DFT-HSE06 run on corundum (aluminum(III) oxide), pair made of a Ca dopant on an Al site and a Mg dopant on an Al site, charge -1, spin 1/2, about C1 symmetry, nucleus: Al with 6 O at 1.82 to 1.98 Å, 1.92 Å from the atom with the most spin (remark: the isotropic part lacks core polarization) finished: ²⁷Al isotropic hyperfine coupling constant = -16.9 MHz, axial part b of the aluminum-27 hyperfine interaction (A∥ = A_iso + 2b) = 0.60 MHz
PBEsol on HSE06 geometries run on 4H-carborundum, pair made of an Al dopant on a Si site and a Mg dopant on a Si site, 4H polytype, charge -1, spin 1, on the hexagonal site of Si and the quasi-cubic site of Si, about Cs symmetry, nucleus: Al with 4 C at 1.96 to 1.99 Å, part of the defect, 1.96 Å from the atom with the most spin (remark: the isotropic part lacks core polarization) finished: ²⁷Al isotropic hyperfine coupling constant = -8.62 MHz, axial part b of the aluminum-27 hyperfine interaction (A∥ = A_iso + 2b) = 1.40 MHz
DFT-HSE06 run on aluminium nitride, pair made of a Be dopant on an Al site and a vacancy on the Al sublattice, charge -1, spin 3/2, about Cs symmetry, nucleus: Al with 4 N at 1.87 to 1.89 Å, 5.02 Å from the atom with the most spin (remark: a state with opposed spins is lower; the ground state is unsure; the isotropic part lacks core polarization) finished: ²⁷Al isotropic hyperfine coupling constant = -8.18 MHz, axial part b of the aluminum-27 hyperfine interaction (A∥ = A_iso + 2b) = 0.43 MHz
DD-PBE0 on HSE06 geometries run on o-hafnium(IV) oxide (Pca2_1, no. 29), pair made of an Al dopant on a Hf site and a Si dopant on a Hf site, charge 0, spin 1/2, about C1 symmetry, nucleus: Al with 5 O at 1.86 to 1.95 Å, part of the defect, 1.95 Å from the atom with the most spin (remark: a lower, rearranged state exists; the electron may be partly the host's own; the isotropic part lacks core polarization) finished: ²⁷Al isotropic hyperfine coupling constant = -25.9 MHz, axial part b of the aluminum-27 hyperfine interaction (A∥ = A_iso + 2b) = 0.83 MHz
DD-PBE0 on HSE06 geometries run on hafnon (hafnium(IV) silicate), pair made of an Al dopant on a Si site and an interstitial H atom, charge -1, spin 1/2, about C1 symmetry, nucleus: Al with 4 O at 1.73 to 1.75 Å and 1 H at 1.93 Å, part of the defect, 1.93 Å from the atom with the most spin (remark: this charge is never the stable one; the isotropic part lacks core polarization) finished: ²⁷Al isotropic hyperfine coupling constant = -26.1 MHz, axial part b of the aluminum-27 hyperfine interaction (A∥ = A_iso + 2b) = 2.39 MHz
DFT-HSE06 run on HfZrO4 (Pc), Al on Hf's site next to Ga on Hf's site, polar orthorhombic phase, Hf and Zr in alternate (001) planes, charge -1, spin 1/2, about C1 symmetry, nucleus: Al with 6 O at 1.85 to 2.04 Å, part of the defect, 1.85 Å from the atom with the most spin (remark: this charge is never the stable one; the isotropic part lacks core polarization) finished: ²⁷Al isotropic hyperfine coupling constant = -31.0 MHz, axial part b of the aluminum-27 hyperfine interaction (A∥ = A_iso + 2b) = 1.32 MHz
r2SCAN on HSE06 geometries run on beta-gallium sesquioxide, pair made of an Al dopant on a Ga site and a Ca dopant on a Ga site, charge 0, spin 1/2, on the Ga site with 6 O at a mean 2.00 Å and the Ga site with 6 O at a mean 2.00 Å, about C1 symmetry, nucleus: Al with 6 O at 1.88 to 1.96 Å, part of the defect, 1.96 Å from the atom with the most spin (remark: the isotropic part lacks core polarization) finished: ²⁷Al isotropic hyperfine coupling constant = -15.5 MHz, axial part b of the aluminum-27 hyperfine interaction (A∥ = A_iso + 2b) = 0.87 MHz